DFT results

r2SCAN gives rhombohedral SrCu2Al in R-3m a fraction of incident solar radiation absorbed by a flat surface of 33 %, a LSPR quality factor −ε′/ε″ (λ = 555 nm) of 1.05, a 555 nm reflectivity of 63 %, a daylight transmittance at a film thickness of 10 nm of 49 %, an absolute reflectance anisotropy between polarizations at 555 nm of 39 points and a ratio of the second-largest to the largest principal plasma energy of 1.